At the PET-MAD-S 1.6 (machine-learned potential) level, Be3CdSTe3 (space group R3m) (remark: without LO-TO splitting) shows a highest phonon wavenumber at q = 0 (without LO–TO splitting) of 484 cm⁻¹.
According to r²SCAN+rVV10, Sn3Te4 (space group R-3m) (remark: without LO-TO splitting) has a highest phonon wavenumber at q = 0 (without LO–TO splitting) of 166 cm⁻¹.
According to PET-OMAD-S (machine-learned potential), AsGaInP (space group P3m1) (remark: without LO-TO splitting) has a highest phonon wavenumber at q = 0 (without LO–TO splitting) of 348 cm⁻¹.
According to MACE-MPA-0 (machine-learned potential), HfNb3Se6 (space group R-3) (remark: without LO-TO splitting) has a highest phonon wavenumber at q = 0 (without LO–TO splitting) of 226 cm⁻¹.